Compound & Space group & Case & Method & Remark & Surface energy [J/m2] \\
\hline
Mg-Au-Ag compound Mg2Au3Ag3 & Immm, orthorhombic & (010) surface, 9.6 Å film & GGA-PBEsol & - & 0.9 \\
La-Rh-Ag-In compound La3Rh2AgIn3 & P-62m, hexagonal & (10-10) surface, 13.1 Å film & r2SCAN+rVV10 & - & 1.2 \\
W-Co-Pt compound W2CoPt & I4/mmm, tetragonal & (100) surface, 5.6 Å film & r2SCAN+rVV10 & - & 3.8 \\
scandium vanadium carbide Sc2VC2 & C2/c, monoclinic & (010) surface, 19.3 Å film & r2SCAN meta-GGA & - & 2.2 \\
GeIn2N4Zn & I-42m, tetragonal & (100) surface, 7.1 Å film & HISS & doubtful: it includes the strain energy of another functional's geometry & 2.9 \\
Zr-Ag-Al compound ZrAgAl & P-62m, hexagonal & (10-10) surface, 11.7 Å film & optPBE-vdW & doubtful: it includes the strain energy of another functional's geometry & 1.7 \\
indium gold antimonide InAu2Sb & P4/mmm, tetragonal & (110) surface, 8.4 Å film & MS-B86bl & doubtful: it includes the strain energy of another functional's geometry & 0.3 \\
calcium tin sulfide CaSn2S3 & I4/mmm, tetragonal & (110) surface, 8.6 Å film & GGA-PBEsol & - & 0.4 \\
Ti2Rh4Ni2B & I4/mmm & (101) surface, 8.8 Å film & HSE06 hybrid DFT & doubtful: it includes the strain energy of another functional's geometry & 2.4 \\
CsCaMnCl6 & C2 & (100) surface, 3.5 Å film & HSE12 & doubtful: it includes the strain energy of another functional's geometry & 0.1 \\
AgAl & C2/m & (100) surface, 12.2 Å film & r2SCAN-L & doubtful: it includes the strain energy of another functional's geometry & 1.1 \\
lithium silver molybdenum oxide LiAgMoO4 & I-4, tetragonal & (100) surface, 12.6 Å film & GGA-PBEsol & - & 0.3 \\
cesium iron gallium fluoride CsFeGaF6 & P312, trigonal & (11-20) surface, 8.1 Å film & PET-OMat-S (machine-learned potential) & - & 0.3 \\
mercury zinc selenide HgZnSe2 & Pna2_1, orthorhombic & (100) surface, 10.7 Å film & BLYP+D3 & doubtful: it includes the strain energy of another functional's geometry & 0.5 \\
Fe-Co-Ni compound Fe3CoNi6 & P2_1/m, monoclinic & (010) surface, 4.0 Å film & GGA-PBEsol & - & 2.4 \\
Al2As4Ga3Sb & Cm, monoclinic & (010) surface, 8.2 Å film & PET-OMAD-S (machine-learned potential) & - & 0.6 \\
Co-Al compound CoAl3 & P4_2/mnm, tetragonal & (100) surface, 6.2 Å film & OFR2 & doubtful: it includes the strain energy of another functional's geometry & 2.0 \\
barium magnesium hydride Ba2MgH6 & Fm-3m, cubic & (111) surface, 13.8 Å film & rev-vdW-DF2 & doubtful: it includes the strain energy of another functional's geometry & 0.4 \\
Co-Ag compound Co2Ag & P-3m1, trigonal & (10-10) surface, 9.1 Å film & EAM (force field) & - & 1.2 \\
MgTiO3 & P-1 & (100) surface, 10.0 Å film & rigid-ion Morse (force field) & - & 0.8 \\
titanium indium sulfide Ti3InS6 & R-3, rhombohedral & (11-20) surface, 11.6 Å film & GGA-PBEsol & - & 0.5 \\
AlBInP3 & Imm2, orthorhombic & (010) surface, 7.4 Å film & r2SCAN meta-GGA & - & 0.8 \\
palladium telluride Pd3Te2 & Ibam, orthorhombic & (010) surface, 10.9 Å film & GGA-PBEsol & - & 0.5 \\
BrCs2N3 & P4/mbm, tetragonal & (100) surface, 9.4 Å film & HSE06 hybrid DFT & - & 0.1 \\